{"compound": "Nb2RuPt", "space_group": "P4/mmm", "method": "r²SCAN", "a-axis length [Å]": 2.881, "c [Å]": 7.717}
{"compound": "AlBN2", "space_group": "P3m1", "system": "(0001) biaxial strain, ε∥ = -1.6%", "method": "PBEsol", "a-axis length [Å]": 2.806, "c [Å]": 4.692}